First-principles data

compound	symmetry	functional	result
Nb₃CO₂	Amm2, #38	optPBE-vdW	electronic density of states near the Fermi level (within about 0.4 eV) 0.432 states/eV per atom
VAg₄	C2/m, #12	LDA	electronic density of states near the Fermi level (within about 0.4 eV) 0.785 states/eV per atom; max. atomic spin moment ms 2.102 μB